Formula	Space group	Theory	Calculated band gap [eV]
RhCo₂Ni	P3m1, #156	LDA (VWN)	0.00